DFT results

Formula & System & Functional & net adsorbate charge (Bader partitioning of the electron density) [e] & ΔΦ$_{ads}$ [eV] & Maximum harmonic vibrational wavenumber of the adsorbate [cm⁻¹] \\
\hline
HCO adsorbed on Mo(321) precovered with 1.2 PhEt per nm² & 1.67 nm² cell, PhEt: ethylbenzene & rev-vdW-DF2 & -1.20 & 0.15 & 2930 \\
CH3OH adsorbed on Rh(111) precovered with 3.0 PF3 per nm² & 1.01 nm² cell & rev-vdW-DF2 & 0.09 & -0.51 & 3571 \\